DFT results

crystal & symmetry & method & ΔHf [eV per atom] \\
\hline
tetragonal Bi2NiEr & P4/nmm & r²SCAN & -0.46 \\
YNiB4 & Cmmm & r²SCAN & -0.57 \\